{"formula": "WCr2Al", "sg": "#44", "xc": "DFT (r2SCAN)", "volume per atom [Å3/atom]": 13.8}
{"formula": "Mg6MnFeO8", "sg": "P4/mmm", "xc": "r2SCAN+U", "volume per atom [Å3/atom]": 9.7}
{"formula": "ordered Ta0.5Nb0.5Fe", "sg": "#123", "xc": "DFT (r2SCAN)", "volume per atom [Å3/atom]": 14.5}
{"formula": "Bi3(O2)(PO4)3", "sg": "#5", "xc": "DFT (r2SCAN)", "volume per atom [Å3/atom]": 14.0}
{"formula": "C12H22Er2O23", "sg": "#1", "xc": "r2SCAN+rVV10", "volume per atom [Å3/atom]": 9.0}
{"formula": "Ba5Ga2Sb", "sg": "#140", "xc": "DFT (r2SCAN)", "volume per atom [Å3/atom]": 40.6}
{"formula": "C15H15ClF3NO3S", "sg": "#2", "xc": "r2SCAN+rVV10", "volume per atom [Å3/atom]": 10.4}
{"formula": "K2CaMnI6", "sg": "#148", "xc": "r2SCAN+U+rVV10", "volume per atom [Å3/atom]": 39.7}
{"formula": "Mg4PdAg3", "sg": "P4/mmm", "xc": "DFT (r2SCAN)", "volume per atom [Å3/atom]": 17.4}
{"formula": "ordered Ta0.5Nb0.5SiSb", "sg": "#99", "xc": "DFT (r2SCAN)", "volume per atom [Å3/atom]": 18.2}
{"formula": "TaRhPd2", "sg": "#123", "xc": "DFT (r2SCAN)", "volume per atom [Å3/atom]": 14.9}
{"formula": "Ca2MgPd3Sb4", "sg": "P-4m2", "xc": "DFT (r2SCAN)", "volume per atom [Å3/atom]": 23.2}
{"formula": "Sc2Pd4GaSi", "sg": "#38", "xc": "DFT (r2SCAN)", "volume per atom [Å3/atom]": 16.2}
{"formula": "Dy3WO6(BO3)", "sg": "#173", "xc": "DFT (r2SCAN)", "volume per atom [Å3/atom]": 11.8}
{"formula": "MgNi2(SeO3)2Cl2", "sg": "C2/m", "xc": "r2SCAN+U", "volume per atom [Å3/atom]": 14.4}
{"formula": "Rh7B3", "sg": "P63mc", "xc": "DFT (r2SCAN)", "volume per atom [Å3/atom]": 11.6}
{"formula": "Ba2CuO2F", "sg": "#166", "xc": "DFT (r2SCAN)", "volume per atom [Å3/atom]": 21.5}
{"formula": "BaPr2CuO5", "sg": "#127", "xc": "r2SCAN+U", "volume per atom [Å3/atom]": 14.9}
{"formula": "Sc3C2Sb", "sg": "P63/mmc", "xc": "DFT (r2SCAN)", "volume per atom [Å3/atom]": 16.6}
{"formula": "AgNpH2Cl8", "sg": "P-1", "xc": "r2SCAN+rVV10", "volume per atom [Å3/atom]": 24.1}
{"formula": "CaSn4Te5", "sg": "#71", "xc": "r2SCAN+rVV10", "volume per atom [Å3/atom]": 31.9}
{"formula": "Mg3Ni2Ir3B", "sg": "#189", "xc": "DFT (r2SCAN)", "volume per atom [Å3/atom]": 13.0}
{"formula": "BaYZn3CoO7", "sg": "Cmc21", "xc": "r2SCAN+U", "volume per atom [Å3/atom]": 13.8}
{"formula": "BiNpPuO2", "sg": "#63", "xc": "DFT (r2SCAN)", "volume per atom [Å3/atom]": 21.0}